First-principles data

compound  symmetry  case  theory  remark  result
CoAs2O6  P-31m  (11-20) surface, 4.8 Å film  r²SCAN  not the ground state  electron affinity 5.7 eV
trigonal AlGa3S4F4  P3m1  -  PBEsol+D3(BJ)  -  calculated energy band gap 3.3 eV
orthorhombic HfP2S6  Fdd2  As substitutional on P (As_P), 1 in 8  PET-MAD-S 1.6 (machine-learned potential)  -  substitution energy 1.0 eV
tetragonal YBiO2F2  P-4m2  -  r²SCAN  -  cell parameter a 3.887 Å; unit-cell edge length c 5.582 Å
monoclinic Mg3Pd4Sb  C2/m  -  PBEsol  -  volume 16 Å³ per atom
monoclinic TeSe3O8  C2  -  PBEsol  doubtful  hole conductivity effective mass (directional harmonic mean) 2.637 m0; VRH Poisson's ratio 0.235
Hf2Pd2Au  -  (001)-oriented film, about 10 Å thick (on the ordered crystal's own axes), with Ni for the outermost Au  r²SCAN  -  vacuum work function 4.2 eV
monoclinic SrCuInSe3  P21/m  (010)-oriented surface, 4.0 Å film  HSE06  -  average nearest-neighbor distance 2.591 Å; film thickness t from the outermost nuclear positions 3.248 Å; shortest interatomic distance 2.426 Å